Computed values

[PBEsol] O6PbRuSc2 in R3: lowest q = 0 optical phonon frequency ν_opt (minus sign if imaginary) = 70.70 cm⁻¹
[r2SCAN] anatase HfO2, at 3 GPa: lowest q = 0 optical phonon frequency ν_opt (minus sign if imaginary) = 121.4 cm⁻¹